Calculated properties

Ta3WH4 [P2/m, No. 10]
functional: r2SCAN meta-GGA
highest Γ-point phonon frequency without LO–TO splitting: 1520 cm-1
lowest optic-mode frequency ω_opt,min: 93 cm-1
frequency ω for in-phase motion of hydrogen and its periodic copies: 1349 cm-1